{"compound": "added Be atom in a-Hf41Si11N48", "system": "relaxed from the largest voids, site-averaged", "method": "r²SCAN", "remark": "a learned potential made the glass", "magnetic moment of Be at the easiest hop's saddle [Bohr magnetons]": 0, "nearest-neighbor distance of Be at the saddle point of the lowest-barrier hop [Å]": 1.65}
{"compound": "Ti", "space_group": "P6_3/mmc", "system": "Be_Ti at the (0001) I2 stacking fault", "method": "r²SCAN", "remark": "this method probably overstates the magnetism", "m_Be at the fault-plane nearest site [Bohr magnetons]": 0.00}
{"compound": "AlCTa2", "space_group": "P6_3/mmc", "system": "substitutional Be impurity at the Ta site (Be_Ta)", "method": "r²SCAN", "μ(Be) [Bohr magnetons]": 0, "Ω_rel [Å³]": -3.3, "minimum Be-C distance [Å]": 1.89}